DFT results

wurtzite-stannite Ag2ZnGeS4
functional: r²SCAN
enthalpy of formation: -0.47 eV atom⁻¹
measured: Ag2ZnGeS4 (phase not stated): formation enthalpy = -448.9 kJ/mol, or -0.5816 eV/atom (298.15 K, from equilibrium with GeS, Ge and ZnS, extrapolated from about 500 K, EMF of galvanic cells)

SiS (Cmcm)
functional: HSE
enthalpy of formation: -0.48 eV atom⁻¹

Cu2O (Pn-3m)
functional: HSE
enthalpy of formation: -0.49 eV atom⁻¹
measured: formation enthalpy = -168.6 kJ/mol, or -0.5825 eV/atom (cuprite, 298 K)

Th5C (R-3m)
functional: r²SCAN
enthalpy of formation: -0.13 eV atom⁻¹

Sc3Ge4 (Cmcm)
functional: r²SCAN
enthalpy of formation: -0.74 eV atom⁻¹

Cs5BiO (Immm, #71)
functional: HSE06+D3
enthalpy of formation: -0.74 eV atom⁻¹

Ti3Mo2Si3 (Amm2)
functional: r²SCAN
enthalpy of formation: -0.62 eV atom⁻¹

Sc2SnTe4 (Pnma, #62)
functional: r2SCAN+rVV10
enthalpy of formation: -1.07 eV atom⁻¹